gas-phase ion-pair formation e⁻ + PMe2(NEtMe) → PMe2⁻ + NEtMe⁺ (rearranged) + e⁻ by r2SCAN-D4//ωB97X-D3(BJ) (remark: not checked against measurements) => thermochemical threshold at 0 K 7.50 eV
H_i at the SiO2/Al0.25Ga0.75N interface for both polarities of Al0.25Ga0.75N, 3.4 Å into the Al0.25Ga0.75N from interface 1, the metal face, (0001), of Al0.25Ga0.75N against SiO2, bonded to 1 N at charge +1, bonded to 2 Al + 1 Ga at charge -1 by HSE06 hybrid DFT (remark: one site in one model; a metastable level; the H stays a proton, with its electrons on the stack's own atoms; its depth differs with its charge; this method missed its lab check) => Et − Ev (+1/0), Al0.25Ga0.75N 3.51 eV, distance below the Al0.25Ga0.75N CBM of the Fermi level at which charge states +1 and 0 have equal formation energy 0.21 eV, defect level (+1/0) above EV of a-SiO2 4.45 eV, CTL (+1/0) depth below the a-SiO2 CBM 3.03 eV, Et − Ev (0/-1), Al0.25Ga0.75N 2.08 eV, distance below the Al0.25Ga0.75N CBM of the Fermi level at which charge states 0 and -1 have equal formation energy 1.64 eV
rutile germanium oxide, Rh_Ge, net magnetization 1 μB (q = 0), 0 μB (q = -1) by DD-r2SCAN + one-dimensional multiphonon theory with HSE06 coupling (remark: other routes probably dominate; such values missed their lab check badly, and real capture can be far faster) => hole trapping cross-section at 300 K, direct multiphonon mechanism, trap charge -1 before capture 1.5e-19 cm²
the reaction Si3H8* → SiH3SiH2SiH2* + H* on Si-terminated TaSi2(10-12) precovered with 9.2 Cl per nm², 1.53 nm² cell by RPBE//rev-vdW-DF2 (remark: the layer has a lower arrangement that the search missed; the surface itself rearranges; the layer rearranges into a higher form than its reference, and a lower one may exist; may include a further rebuilding of the surface; the layer is metastable; getting through the layer probably has a higher barrier; the top lies below the separated reactants or products) => TS energy vs. gas-phase reactant 2.21 eV
F atom loss from gaseous HfF4(C2H4) to form HfF3(C2H4) by CCSD(T)//ωB97X-D3(BJ) (remark: not checked against measurements) => bond dissociation energy at 0 K 6.22 eV
interstitially incorporated Mo in amorphous Y2Si2O7, charge state q = +5, electron chemical potential at midgap, average over the cells' most stable sites by DD-PBE0 on r2SCAN geometries (remark: not checked against measurements; a learned potential made the glass) => solution energy (atomic Mo reference) -1.70 eV
Mo occupying an Al site at the coincidence-site-lattice Σ3 (112)[1-10] symmetric tilt boundary in L1_2 Al3Sc, solute coverage of one atom per 1.64 nm² by r2SCAN meta-GGA (remark: not checked against measurements; the host has moments that may be an artifact; the cut leaves faces that lie above the crystal's plain ones) => effect of solute on work of separation, per solute atom, Rice-Wang (positive = cohesion-enhancing, negative = embrittling), ground-state solute site on either fracture surface 0.50 eV, work of separation with solute minus that without, per area (solute at the most stable site of either fracture surface) 0.05 J m⁻², solute segregation energy to the free surface of Al3Sc, substitutional bulk reference, most favourable site on either fracture surface (negative favours segregation) -0.32 eV
amorphous In-Ga-Zn oxide (In:Ga:Zn = 1:4:1), O atom (bonded to 2 Ga and 1 Zn; 3.33 Å from the defect) at an O vacancy (charge +2; the missing O was bonded to 3 Ga; nearest metals Ga at 2.3 Å, Ga at 2.3 Å, Ga at 2.9 Å, Zn at 3.0 Å and Ga at 3.0 Å) by r2SCAN meta-GGA (remark: not checked against measurements; a learned potential made the glass; includes a lasting rearrangement of the glass; without the cell's charged background, about 0.2 eV higher per unit of positive charge; with the core hole its sign may differ) => initial-state O 1s binding energy relative to the average for oxygen in the defect-free film -0.04 eV, initial-state O 1s core-level binding energy shift relative to the same atom in the defect-free structure -0.23 eV